Calculated properties

Palladium-site copper (Cu(Pd)) in intermetallic HfPtPd2 in P4/mmm (doped with 6.25% copper) was studied in PBEsol, where its D(E) averaged from about 0.4 eV below to about 0.4 eV above EF equals 0.547 states/eV per atom.

Within PBEsol+SOC, the (001) surface of ZrVGe in I4/mmm (14.4 Å film) is found to have an E_vac − EF of 3.17 eV.

Carbon-site nitrogen (N(C)) (next to 2 Hf and 4 Zr) in Hf5Zr2C7 (hafnium zirconium carbide) in I4/mmm (doped with 14.3% nitrogen) was studied in rev-vdW-DF2, where its D(E) averaged from about 0.4 eV below to about 0.4 eV above EF equals 0.152 states/eV per atom.

A neutral phosphorus-site vacancy (V(P)) (site 1 of 5) in ordered Ga0.375Al0.625P0.625As0.375 in Cm (pure-element reservoirs, 32-atom supercell) was studied in r2SCAN, where its defect formation energy equals 3.82 eV.

Within r2SCAN, Pt substituting for Au (5-fold site) in La2PdAu3Ge4 in P4mm (1 in 12) is found to have a unit-cell parameter a of 4.457 Å, a c lattice constant of 10.32 Å, a mean dopant-site bond length (CN = 5) of 2.511 Å and a ΔV_atom/V_atom of -0.576 %.

Nb2CSb in R-3m was studied in MGGAC, where its D(E) averaged from about 0.4 eV below to about 0.4 eV above EF equals 0.596 states/eV per atom.

Within r²SCAN+D3(BJ)-ATM+SOC, silver-site indium (In(Ag)) in intermetallic LaAg2Al2 in I4/mmm (doped with 10% indium) is found to have a D(E) averaged from about 0.4 eV below to about 0.4 eV above EF of 0.515 states/eV per atom.

Within MACE-MPA-0 (machine-learned potential), aluminum-site zinc (Zn(Al)) (next to 6 Al, 4 Fe and 4 Ni) in intermetallic Fe2NiAl3 in P4/mmm (substituted fraction x = 1/12) is found to have a substitution energy of 1.15 eV.

Within HSE06, the (001) face of Y2PbTe4 (yttrium lead telluride) in C2/m (13.6 Å thick layer) is found to have an ionization potential of 5.82 eV.

Within r2SCAN, aluminum-site rhenium (Re(Al)) in intermetallic MnAl in Pm-3m (substituted fraction x = 1/16) is found to have a unit-cell parameter a of 3.036 Å, a mean dopant-site bond length (CN = 8) of 2.663 Å and a ΔV_atom/V_atom of 0.491 %.

Within r2SCAN, Zr3TeSe2 in R32 is found to have an average volume per atom of 21.6 Å3/atom.

intermetallic Ti2Nb2MoNi in P4mm was studied in r²SCAN+rVV10, where its average volume per atom equals 15.7 Å3/atom.